DD-PBE0 on HSE06 geometries predicts that Tc replacing Si (TcSi) in β-trisilicon tetranitride (space group P63/m) (charge -2, spin 1/2, about C1 symmetry, nucleus: Si with 4 N at 1.65 to 1.77 Å, 3.06 Å from the atom with the most spin) (remark: the isotropic part lacks core polarization) has a ²⁹Si isotropic hf coupling (Axx + Ayy + Azz)/3 of -40.1 MHz and a ²⁹Si anisotropic hyperfine parameter b (with A∥ = a + 2b) of -1.67 MHz. r2SCAN on HSE06 geometries predicts that a Se–Al defect pair (SeSi–AlSi) in elemental silicon (Si) (charge 0, spin 1/2, about C3v symmetry, nucleus: Si with 4 Si at 2.36 Å, 3.7 Å from the atom with the most spin, mean of 6 alike) (remark: probably depends on the cell's size; the isotropic part lacks core polarization) has a ²⁹Si isotropic hf coupling (Axx + Ayy + Azz)/3 of -16.2 MHz and a ²⁹Si anisotropic hyperfine parameter b (with A∥ = a + 2b) of -0.87 MHz. DD-PBE0 on HSE06 geometries gives Hf on Si's site next to N on O's site in alpha-quartz SiO2 (space group P3221) (charge +1, spin 1, about C1 symmetry, nucleus: Si with 3 O at 1.59 to 1.60 Å and 1 N at 1.81 Å, 1.81 Å from the atom with the most spin) (remark: the isotropic part lacks core polarization) a ²⁹Si isotropic hf coupling (Axx + Ayy + Azz)/3 of 31.3 MHz and a ²⁹Si anisotropic hyperfine parameter b (with A∥ = a + 2b) of -0.85 MHz. PBEsol on HSE06 geometries predicts that a B–B defect pair (BC–BC) in beta-carborundum (3C polytype, charge -1, spin 1/2, about C2v symmetry, nucleus: Si with 4 C at 1.88 to 1.89 Å, 4.79 Å from the atom with the most spin, mean of 2 alike) (remark: the isotropic part lacks core polarization) has a ²⁹Si isotropic hf coupling (Axx + Ayy + Azz)/3 of -4.49 MHz and a ²⁹Si anisotropic hyperfine parameter b (with A∥ = a + 2b) of -1.60 MHz. r2SCAN on HSE06 geometries gives a vacancy–P defect pair (VSi–PSi) in zircon-type ZrSiO4 (charge 0, spin 1/2, about Cs symmetry, nucleus: Si with 4 O at 1.62 to 1.64 Å, 3.38 Å from the atom with the most spin) (remark: the isotropic part lacks core polarization) a ²⁹Si isotropic hf coupling (Axx + Ayy + Azz)/3 of 0.35 MHz and a ²⁹Si anisotropic hyperfine parameter b (with A∥ = a + 2b) of -0.37 MHz. HSE gives a Si–Si defect pair (SiHf–SiHf) in zircon-type hafnium(IV) silicate (charge +1, spin 1/2, about C1 symmetry, nucleus: Si with 4 O at 1.61 to 1.70 Å, 1.7 Å from the atom with the most spin) (remark: the isotropic part lacks core polarization) a ²⁹Si isotropic hf coupling (Axx + Ayy + Azz)/3 of 32.9 MHz and a ²⁹Si anisotropic hyperfine parameter b (with A∥ = a + 2b) of -1.04 MHz. r2SCAN on HSE06 geometries predicts that a C–C defect pair (CN–CN) in sinoite (disilicon dinitride oxide) (charge 0, spin 1, about C1 symmetry, nucleus: Si with 1 O at 1.63 Å, 2 N at 1.72 to 1.73 Å and 1 C at 1.80 Å, 3.55 Å from the atom with the most spin) (remark: the isotropic part lacks core polarization) has a ²⁹Si isotropic hf coupling (Axx + Ayy + Azz)/3 of 20.0 MHz and a ²⁹Si anisotropic hyperfine parameter b (with A∥ = a + 2b) of -0.71 MHz. DD-PBE0 on HSE06 geometries predicts that a vacancy–Sn defect pair (VSi–SnGe) in zinc-blende SiGe (an ordered alloy, charge -1, spin 1/2, about Cs symmetry, nucleus: Si with 4 Ge at 2.39 to 2.41 Å, 2.41 Å from the atom with the most spin, mean of 2 alike) (remark: sensitive to the k-mesh; the isotropic part lacks core polarization) has a ²⁹Si isotropic hf coupling (Axx + Ayy + Azz)/3 of -7.04 MHz and a ²⁹Si anisotropic hyperfine parameter b (with A∥ = a + 2b) of -4.22 MHz. DD-PBE0 on HSE06 geometries gives a Si–Sc defect pair (SiHf–ScHf) in monoclinic hafnium(IV) oxide (space group P21/c) (charge -2, spin 1/2, about C1 symmetry, nucleus: Si with 3 O at 1.66 to 1.68 Å, part of the defect and with the most spin) (remark: the isotropic part lacks core polarization) a ²⁹Si isotropic hf coupling (Axx + Ayy + Azz)/3 of -1623 MHz and a ²⁹Si anisotropic hyperfine parameter b (with A∥ = a + 2b) of -60.8 MHz. r2SCAN on HSE06 geometries predicts that a Si–O defect pair (SiGa–OAs) in gallium monoarsenide (GaAs) (charge -1, spin 1/2, about Cs symmetry, nucleus: Si with 1 O at 1.60 Å and 3 As at 2.37 to 2.50 Å, part of the defect, 3.8 Å from the atom with the most spin) (remark: this charge is never the stable one; rough, as it's sensitive to the k-mesh; the isotropic part lacks core polarization) has a ²⁹Si isotropic hf coupling (Axx + Ayy + Azz)/3 of 0.24 MHz and a ²⁹Si anisotropic hyperfine parameter b (with A∥ = a + 2b) of 0.12 MHz.